DFT results

r2SCAN+rVV10 gives a (210)-oriented surface of Be2GeSiN4 [Pc] a surface formation energy of 2.54 J m⁻². DFT (r2SCAN) predicts that a (100)-oriented surface of DyPaO4 [P4/mmm] has a surface formation energy of 1.17 J m⁻². DFT (r2SCAN) gives a (011)-oriented surface of BaSb8 [P-1] a surface formation energy of 0.35 J m⁻². DFT (r2SCAN) predicts that a (11-1)-oriented surface of CdGeO3 [C2/c] has a surface formation energy of 0.87 J m⁻². DFT (r2SCAN) gives the (010) surface of PtAlO4 [Cmmm] a surface formation energy of 0.82 J m⁻². DFT (r2SCAN) gives a (211)-oriented surface of Zr2TcCo [Fm-3m] a surface formation energy of 2.46 J m⁻². DFT-PBEsol predicts that a (100)-oriented surface of Ti6AuIn [Pm-3] has a surface formation energy of 2.04 J m⁻². r2SCAN+rVV10 gives the (010) surface of Sc3Zn2Al [Cmmm] a surface formation energy of 1.55 J m⁻². r2SCAN+U predicts that a (101)-oriented surface of Sr4SnN4 [P-1] has a surface formation energy of 0.82 J m⁻². DFT (r2SCAN) predicts that a (010)-oriented surface of La3In5O12 [Pm] has a surface formation energy of 1.10 J m⁻². DFT (r2SCAN) gives the (110) surface of LaRhGe2 [Cmcm] a surface formation energy of 1.21 J m⁻². DFT (r2SCAN) predicts that a (100)-oriented surface of Ca3Cu4Zn4 [Immm] has a surface formation energy of 0.86 J m⁻². DFT (r2SCAN) predicts that a (0001)-oriented surface of BaMnTeO6 [P-31c] has a surface formation energy of 0.93 J m⁻². DFT (r2SCAN) gives a (001)-oriented surface of TlTeS [P1] a surface formation energy of 0.15 J m⁻². DFT (r2SCAN) gives a (102)-oriented surface of orthorhombic Ca2Sn a surface formation energy of 0.75 J m⁻². DFT (r2SCAN) predicts that a (511)-oriented surface of Nb6Ni16Si7 G phase (spin-restricted) has a surface formation energy of 2.77 J m⁻².